Computed values

r2SCAN+rVV10 predicts that Ca$_{2}$Rb$_{2}$AsP in P4mm, No. 99 has a mean Bader charge (Rb) of 0.72 e, a mean Bader charge (Ca) of 1.37 e, a mean Bader charge (As) of -2.08 e and a mean Bader charge (P) of -2.11 e.
r2SCAN meta-GGA predicts that CaMg6Al in Amm2 has a mean Bader charge (Ca) of 1.17 e, a mean Bader charge (Mg) of 0.28 e and a mean Bader charge (Al) of -2.79 e.
r2SCAN meta-GGA gives ErNi2Ge2 in #139 a mean Bader charge (Er) of 1.68 e, a mean Bader charge (Ni) of -0.36 e and a mean Bader charge (Ge) of -0.48 e.
r2SCAN+rVV10 gives C$_{18}$H$_{14}$N$_{4}$S$_{3}$ in C2/c, No. 15 a mean Bader charge (C) of 0.15 e, a mean Bader charge (H) of 0.05 e, a mean Bader charge (N) of -1.31 e and a mean Bader charge (S) of 0.62 e.
r2SCAN meta-GGA gives IrMoNbZr in F$\bar{4}$3m, No. 216 a mean Bader charge (Zr) of 1.52 e, a mean Bader charge (Nb) of 1.03 e, a mean Bader charge (Mo) of -0.51 e and a mean Bader charge (Ir) of -2.04 e.
r2SCAN meta-GGA predicts that Zr$_{3}$Hf$_{2}$Sc$_{3}$ in Immm, No. 71 has a mean Bader charge (Sc) of 1.12 e, a mean Bader charge (Hf) of -0.62 e and a mean Bader charge (Zr) of -0.70 e.
r2SCAN meta-GGA gives PdRh$_{3}$La$_{2}$Sb$_{4}$ in P$\bar{4}$m2, No. 115 a mean Bader charge (La) of 1.60 e, a mean Bader charge (Rh) of -0.86 e, a mean Bader charge (Pd) of -0.61 e and a mean Bader charge (Sb) of 0.00 e.
r2SCAN meta-GGA gives Hf$_{2}$ScP$_{2}$ in P4/mbm, No. 127 a mean Bader charge (Sc) of 1.33 e, a mean Bader charge (Hf) of 1.21 e and a mean Bader charge (P) of -1.88 e.
r2SCAN meta-GGA gives Mg14NbBi in P-6m2 a mean Bader charge (Mg) of 0.64 e, a mean Bader charge (Nb) of -6.03 e and a mean Bader charge (Bi) of -2.60 e.
r2SCAN meta-GGA gives Hf$_{2}$MgP$_{3}$ in P$\bar{3}$m1, No. 164 a mean Bader charge (Mg) of 1.68 e, a mean Bader charge (Hf) of 1.88 e and a mean Bader charge (P) of -1.81 e.
r2SCAN+rVV10 predicts that SeBrCl3 in Cc has a mean Bader charge (Se) of 1.18 e, a mean Bader charge (Br) of -0.12 e and a mean Bader charge (Cl) of -0.35 e.
r2SCAN meta-GGA predicts that ZnAgPtBa$_{2}$ in P2$_{1}$/m, No. 11 has a mean Bader charge (Ba) of 1.15 e, a mean Bader charge (Pt) of -1.26 e, a mean Bader charge (Ag) of -0.98 e and a mean Bader charge (Zn) of -0.06 e.
r2SCAN meta-GGA gives YGeS in P4/nmm a mean Bader charge (Y) of 1.90 e, a mean Bader charge (Ge) of -0.53 e and a mean Bader charge (S) of -1.37 e.
r2SCAN+U gives V$_{9}$O$_{22}$ in P2$_{1}$, No. 4 a mean Bader charge (V) of 2.32 e and a mean Bader charge (O) of -0.95 e.
r2SCAN+U gives MoBaF$_{5}$ in P2$_{1}$2$_{1}$2$_{1}$, No. 19 a mean Bader charge (Ba) of 1.76 e, a mean Bader charge (Mo) of 2.15 e and a mean Bader charge (F) of -0.78 e.
r2SCAN meta-GGA gives Rh4ZnGa3 in R-3m a mean Bader charge (Rh) of -0.63 e, a mean Bader charge (Zn) of 0.53 e and a mean Bader charge (Ga) of 0.67 e.